Simulation summary

Calculations on rhombohedral Sb (No. 166) ((0001) in-plane biaxial strain of +1.2%) with PET-OMat-S (machine-learned potential) yield a strain energy Es of 2.328 meV/atom and a mean biaxial stress (tension positive) of 0.994 GPa.